Computed values

Task: estimate the DD-r²SCANH result for Sn2SeSO10 (C2, no. 5) (at 3 gigapascals).
Answer: calculated smallest direct gap 6.180 eV

Q: What does HSE06 give for Mg3Zn3S2Se4 (P3m1) (at 1 GPa)?
A: The calculated smallest direct gap is 2.919 eV and the hole effective mass (harmonic mean over directions) is 0.469 m0.

Q: What does r2SCAN give for C4H12I4N2 (P-1, no. 2)?
A: The calculated smallest direct gap is 2.257 eV.

Q: What does r²SCANh give for PbMg7S6Se2 (P3m1)?
A: The calculated smallest direct gap is 2.648 eV.